compound & case & method & remark & intrinsic coercive field from the path's steepest slope (forward) [MV/cm] & intrinsic coercive field from the path's steepest slope (backward) [MV/cm] \\
\hline
polar orthorhombic (Pca21) HfO2 with Ce on 6.25% of the cation sites & (111) film at -2% biaxial strain, one quasi-random Hf30Ce2O64 cell, uniform polarization reversal with the polar and spacer layers swapping roles & r2SCAN & the same calculation in r2SCAN+rVV10 missed its lab check; real films switch at far lower fields & 11.1 & 11.1 \\
polar orthorhombic Hf$_{0.5}$Zr$_{0.5}$O$_{2}$ (space group 29) with a cation-site Ti fraction of 6.25% & (111) film at -3% biaxial strain, one quasi-random Hf15Zr15Ti2O64 cell, uniform polarization reversal through the tetragonal structure & PBEsol & the same calculation in r2SCAN+rVV10 missed its lab check; real films switch at far lower fields & 10.7 & 10.7 \\
boron-doped wurtzite AlN (8.33% of cation sites) & (0001) film at -2% biaxial strain, one quasi-random Al44B4N48 cell, uniform polarization reversal through the layered hexagonal structure & r2SCAN & the same calculation in r2SCAN+rVV10 missed its lab check; real films switch at far lower fields & 46.4 & 46.7 \\
wurtzite AlN with substitutional Zn on 18.8% of cations, charge-compensated by N vacancies on 6.25% of the N sublattice & stress-free, one quasi-random Al39Zn9N45 cell, uniform polarization reversal through the layered hexagonal structure & LDA & the same calculation in r2SCAN+rVV10 missed its lab check; real films switch at far lower fields & 25.6 & 23.5 \\
polar orthorhombic (Pca21) HfO2 with Y on 6.25% of the cation sites and compensating vacancies on 1.56% of the O sites, with the dopants filling adjacent cation planes in turn, normal to the polar phase's b axis & stress-free, Hf30Y2O63 cell, uniform polarization reversal with oxygen crossing the cation planes, through Pbcm & LDA & the same calculation in r2SCAN+rVV10 missed its lab check; real films switch at far lower fields & 19.1 & 19.0 \\
wurtzite AlN:B with 25% cation substitution and B columns running along the c axis & stress-free, Al36B12N48 cell, uniform polarization reversal through the layered hexagonal structure & r²SCAN+rVV10 & this method missed its lab check; real films switch at far lower fields & 40.1 & 40.1 \\
Pca2₁ Hf$_{0.5}$Zr$_{0.5}$O$_{2}$ with 3.12% Ca on cation sites, compensated by vacancies on 1.56% of O sites & (111) film at 0% biaxial strain, one quasi-random Zr16Hf15CaO63 cell, uniform polarization reversal with the polar and spacer layers swapping roles & r²SCAN+rVV10 & this method missed its lab check; real films switch at far lower fields & 10.5 & 10.4 \\
wz-GaN:Mg,Ti with 12.5% Mg and 12.5% Ti as percentages of all cation sites & stress-free, one quasi-random Ga36Mg6Ti6N48 cell, uniform polarization reversal through the layered hexagonal structure & r²SCAN+rVV10 & this method missed its lab check; real films switch at far lower fields & 27.5 & 28.4 \\
Pca2_1 HfO$_{2}$:Y with 6.25% Y on the cation sublattice and 1.56% compensating plus 3.12% uncompensated V_O on the O sublattice & stress-free, one quasi-random Hf30Y2O61 cell, uniform polarization reversal with oxygen crossing the cation planes, through Pbcm & r²SCAN+rVV10 & this method missed its lab check; an electronic state is unsure; real films switch at far lower fields & 17.5 & 16.0 \\
Pca2₁ Hf$_{0.5}$Zr$_{0.5}$O$_{2}$ with 3.12% Mg on cation sites, compensated by vacancies on 1.56% of O sites & (001) film at 0% biaxial strain, one quasi-random Zr16Hf15MgO63 cell, uniform polarization reversal through the tetragonal structure & r2SCAN & the same calculation in r2SCAN+rVV10 missed its lab check; real films switch at far lower fields & 11.4 & 10.5 \\
polar orthorhombic (Pca21) ZrO2 with Sc on 6.25% of the cation sites, compensating vacancies on 1.56% of the O sites and uncompensated vacancies on 1.56% of the O sites & stress-free, one quasi-random Zr30Sc2O62 cell, uniform polarization reversal with the polar and spacer layers swapping roles & r²SCAN+rVV10 & this method missed its lab check; real films switch at far lower fields & 8.2 & 6.8 \\
polar orthorhombic ZrO$_{2}$ (space group 29) with a cation-site Sn fraction of 25% & stress-free, one quasi-random Zr24Sn8O64 cell, uniform polarization reversal with the polar and spacer layers swapping roles & PBEsol & the same calculation in r2SCAN+rVV10 missed its lab check; real films switch at far lower fields & 4.9 & 6.1 \\
wurtzite AlN with Cr on 16.7% of the cation sites & stress-free, one quasi-random Al40Cr8N48 cell, uniform polarization reversal through the layered hexagonal structure & r2SCAN & the same calculation in r2SCAN+rVV10 missed its lab check; an electronic state is unsure; real films switch at far lower fields & 18.1 & 18.5 \\
yttrium-doped wurtzite Al$_{0.67}$Sc$_{0.33}$N (8.33% of cation sites) & (0001) film at +2% biaxial strain, one quasi-random Al28Sc16Y4N48 cell, uniform polarization reversal through the layered hexagonal structure & PBEsol & the same calculation in r2SCAN+rVV10 missed its lab check; real films switch at far lower fields & 10.4 & 10.4 \\
Pca2₁ ZrO$_{2}$ with Gd on 3.12% and Ta on 3.12% of the cation sites & stress-free, one quasi-random Zr30GdTaO64 cell, uniform polarization reversal through the tetragonal structure & r2SCAN & the same calculation in r2SCAN+rVV10 missed its lab check; real films switch at far lower fields & 9.7 & 9.6 \\
polar orthorhombic Hf$_{0.5}$Zr$_{0.5}$O$_{2}$ (space group 29) with a cation-site Ge fraction of 6.25% & (001) film at 0% biaxial strain, one quasi-random Hf15Zr15Ge2O64 cell, uniform polarization reversal with the polar and spacer layers swapping roles & PBEsol & the same calculation in r2SCAN+rVV10 missed its lab check; real films switch at far lower fields & 8.9 & 8.0 \\